We ran r2SCAN meta-GGA on Ni$_{3}$Ge (P6$_{3}$/mmc) (at the lattice parameters of Ni$_{3}$Sn) and found that its average nearest-neighbour interatomic distance is 2.590 Å and its average nearest-neighbor distance at the 12-coordinate Ge site is 2.609 Å. When LaTlSe$_{2}$ (R$\bar{3}$m) (at the lattice parameters of SmTlSe$_{2}$) is calculated with DFT (PBEsol), the average nearest-neighbour interatomic distance is 3.010 Å and the average nearest-neighbor distance at the 6-coordinate La site is 2.947 Å. We ran r2SCAN meta-GGA on ordered Rb$_{0.5}$K$_{0.5}$LiSe (P4mm) (at the lattice parameters of RbKLi$_{2}$S$_{2}$) and found that its average nearest-neighbour interatomic distance is 2.796 Å and its average nearest-neighbor distance at the 4-coordinate Se site is 2.558 Å. When W$_{2}$NiAl$_{3}$ (R$\bar{3}$m) (at the lattice parameters of Ta$_{2}$NiAl$_{3}$) is calculated with r2SCAN meta-GGA, the average nearest-neighbour interatomic distance is 2.571 Å and the average nearest-neighbor distance at the 16-coordinate W site is 2.958 Å. When Cs$_{2}$O (Fm$\bar{3}$m) (at the lattice parameters of Rb$_{2}$O) is calculated with r2SCAN meta-GGA, the average nearest-neighbour interatomic distance is 2.927 Å and the average nearest-neighbor distance at the 4-coordinate Cs site is 2.927 Å. When TeN$_{2}$ (Fd$\bar{3}$m) (at the lattice parameters of WN$_{2}$) is calculated with r2SCAN meta-GGA, the average nearest-neighbour interatomic distance is 1.841 Å and the average nearest-neighbor distance at the 4-coordinate Te site is 1.841 Å. When montroydite (HgO) (Pnma) (+3.38% shear strain between [100] and [001]) is calculated with HSE06+D3 (remark: doubtful: two programs disagree under rVV10), the average nearest-neighbour interatomic distance is 2.027 Å, the shortest center-to-vertex distance in the Hg coordination polyhedron is 2.024 Å and the maximum first-shell bond length around mercury is 2.037 Å. When BeAg2GeS4 (I-4) (+3.38% shear strain between [110] and [001]) is calculated with r2SCAN meta-GGA, the average nearest-neighbour interatomic distance is 2.235 Å, the shortest center-to-vertex distance in the S coordination polyhedron is 2.104 Å and the maximum first-shell bond length around sulfur is 2.587 Å. We ran r2SCAN meta-GGA on In2GaAlAs4 (I-42m) (on the lattice of In2GaAlSb4) and found that its average nearest-neighbour interatomic distance is 2.714 Å and its average nearest-neighbor distance at the 4-coordinate As site is 2.753 Å. When 2H-WS$_{2}$ (+2.25% [0001]/[1$\bar{1}$00] shear strain) is calculated with HSE06+D3, the average nearest-neighbour interatomic distance is 2.390 Å, the shortest center-to-vertex distance in the S coordination polyhedron is 2.390 Å and the maximum first-shell bond length around sulfur is 2.392 Å. When TiPdSn (F$\bar{4}$3m) (at the lattice parameters of HfPdSn) is calculated with r2SCAN meta-GGA, the average nearest-neighbour interatomic distance is 2.736 Å and the average nearest-neighbor distance at the 4-coordinate Ti site is 2.736 Å. When TiCu$_{7}$ (Fm$\bar{3}$m) (at the lattice parameters of TiIr$_{7}$) is calculated with r2SCAN meta-GGA, the average nearest-neighbour interatomic distance is 2.720 Å and the average nearest-neighbor distance at the 12-coordinate Cu site is 2.720 Å.